hcp Re [P63/mmc] | rev-vdW-DF2 (remark: doubtful) | mean magnitude of the group velocity on the Fermi surface 5.039 10⁵ m/s
D022 vanadium trialuminide, at a pressure of 6 GPa | r2SCAN | mean magnitude of the group velocity on the Fermi surface 2.340 10⁵ m/s
nickeline (NiAs) [P63/mmc] | PBEsol (remark: doubtful) | mean magnitude of the group velocity on the Fermi surface 5.382 10⁵ m/s
L1₁-ordered PtCu, at a pressure of 15 GPa | r2SCAN | mean magnitude of the group velocity on the Fermi surface 8.421 10⁵ m/s | Drude plasma energy ħω_p averaged over directions 7.500 eV | free-carrier plasma energy in the ab plane 8.387 eV | ωp ∥ c 5.296 eV | direction-averaged resistivity scaling figure of merit (ρ0λ) 7.896 10⁻¹⁶ Ω m² | basal-plane ρλ 6.420 10⁻¹⁶ Ω m²